Computed values

Q: What does DFT-r2SCAN give for an O atom (bonded to 2 In, 1 Ga and 1 Zn; 3.66 Å from the defect) at interstitial H (charge -1; as H on metal; nearest metals Zn at 1.6 Å, In at 1.9 Å, Zn at 2.6 Å, Ga at 3.0 Å and In at 3.3 Å) in InGaZnO4 in the amorphous phase (remark: not checked against measurements; a learned potential made the glass; usually not the lowest form at this charge; without the cell's charged background, about 0.2 eV higher per unit of positive charge; with the core hole its sign may differ)?
A: The O 1s BE shift (initial state only) vs. mean O BE of the defect-free film is 0.24 eV and the ΔE_B(O 1s, initial state) with respect to the same site in the defect-free cell is -0.14 eV.